Computed values

## TiRe(100)/AuSn(10-11)
r2SCAN+rVV10 results
ideal work of separation (W_sep): 3.71 J m⁻²
shortest nearest-neighbour distance across the interface: 2.72 angstrom
contact potential difference Φ(TiRe) − Φ(AuSn): 0.35 eV

## CuAu(101) on Ga2O3(100) (β-gallia structure)
r2SCAN+rVV10 results
separation between the metal and substrate slabs: 2.33 angstrom

## CrO₂(100)/triclinic HfZrO₄(110) [baddeleyite (110)]
r2SCAN+rVV10 results
shortest nearest-neighbour distance across the interface: 1.84 angstrom
interfacial dipole energy: 1.10 eV

## Fm-3m HfO2(111) on monolayer MoS2
r2SCAN+rVV10 results
remark: it rests on a soft mode; an idealized interface; this method failed its lab check
relaxed-ion interfacial 1/C: 10.8 m²/F
relaxed-ion EOT penalty: 3.7 angstrom